Simulation summary

NaCaVO4 in Cmcm, W substituting for V, 1 in 4
functional: r2SCAN+D3(BJ)
net spin moment of the cell: 1 μB
largest spin moment on one atom: 0.286 μB

B7P2As3Sb2 in R3m, Ni substituting for B (next to 1 As and 3 P), 1 in 28
functional: MS-B86bl
remark: doubtful: the moment doesn't fit the electron count, so bands are partly filled on this k-mesh
net spin moment of the cell: 0.625 μB
largest spin moment on one atom: 0.338 μB

Ba3SrNb2O9 in P-3m1, no. 164, substitutional C on the O site (6-fold site), 1 of 18 replaced
functional: mTASK
net spin moment of the cell: 2.026 μB
largest spin moment on one atom: 0.791 μB

KLaFe2O6 in P4/mmm, neutral La-on-K antisite, 40-atom cell
functional: WC
remark: doubtful
net spin moment of the cell: 27.43 μB

In2V2O7 in C2/m, no. 12, substitutional Pb on the In site, Pb doping level: 25%
functional: EV93
net spin moment of the cell: 2.995 μB
largest spin moment on one atom: 0.879 μB

MgCd3Zn2O6 in R3, no. 146, neutral vacancy on the Cd sublattice, 24 atoms/cell
functional: LDA
net spin moment of the cell: 1.977 μB
largest spin moment on one atom: 0.358 μB

NiAs-type MgTe in P63/mmc, no. 194, substitutional Sn on the Te site, 1 of 36 replaced
functional: PBEsol
remark: doubtful
net spin moment of the cell: 0.500 μB
largest spin moment on one atom: 0.139 μB

Ta2RuNiSi2 in R3m, no. 160, neutral vacancy on the Ta sublattice (next to 1 Ni and 3 Ru), 24 atoms/cell
functional: PBEsol
remark: doubtful: the moment doesn't fit the electron count, so bands are partly filled on this k-mesh
net spin moment of the cell: 0.765 μB
largest spin moment on one atom: 0.117 μB

orthorhombic LaLuO3, substitutional Ti on the Lu site, 1 of 8 replaced
functional: r2SCAN+rVV10
net spin moment of the cell: 1 μB
largest spin moment on one atom: 0.712 μB

ZnBr2 in P42/nmc, no. 137, substitutional Ga on the Zn site, 1 of 8 replaced
functional: r2SCAN+D4
net spin moment of the cell: 1 μB
largest spin moment on one atom: 0.326 μB

β-GaSe in P63/mmc, Mo substituting for Ga, 1 in 16
functional: rev-vdW-DF2
remark: doubtful
net spin moment of the cell: 1 μB
largest spin moment on one atom: 0.793 μB

RaB2PbO6 in R-3, no. 148, substitutional Zn on the B site, 1 of 8 replaced
functional: r2SCAN
net spin moment of the cell: 1 μB
largest spin moment on one atom: 0.204 μB

HfSnPtS6, Bi substituting for Pt in a sheet, 1 in 4
functional: PBEsol
remark: doubtful
net spin moment of the cell: 0.500 μB
largest spin moment on one atom: 0.046 μB

LiMnSb in P4/nmm, no. 129, neutral interstitial Sb, 24 atoms/cell
functional: r2SCAN
remark: doubtful: the moment doesn't fit the electron count, so bands are partly filled on this k-mesh
net spin moment of the cell: 0.556 μB
largest spin moment on one atom: 4.260 μB

La2Cu3MnGe4 in C222, no. 21, substitutional In on the Ge site (site 1 of 3), 1 of 12 replaced
functional: r2SCAN
remark: doubtful
net spin moment of the cell: 12.5 μB

Ba6Sr2Pd in Fm-3m, no. 225, neutral vacancy on the Sr sublattice, 36 atoms/cell
functional: r2SCAN+D3(BJ)
remark: doubtful: the moment doesn't fit the electron count, so bands are partly filled on this k-mesh
net spin moment of the cell: 3.75 μB
largest spin moment on one atom: 0.122 μB